Calculated properties

At the DFT-PBEsol level, SrIn2O4 [Pnma] (-3% biaxial strain in the (010) plane) shows a lowest optical phonon at the zone centre (negative if imaginary) of 73.56 cm⁻¹, a mean electronic relative permittivity of 4.666 and a long-wavelength refractive index (mean over directions) of 2.160. At the DFT-r2SCAN level, intermetallic RhPt3 [P4/mmm] shows a phonon-limited resistivity at 300 K of 12.4 μΩ cm.